DFT results

compound	space group	functional	remark	ΔH_mix relative to LiGeNO (Pmmn) and LiZrNO (Pmmn) [meV atom⁻¹]
Li2ZrGeN2O2	Pmm2, orthorhombic	DFT (LDA)	doubtful: it includes the strain energy of another functional's geometry	119.6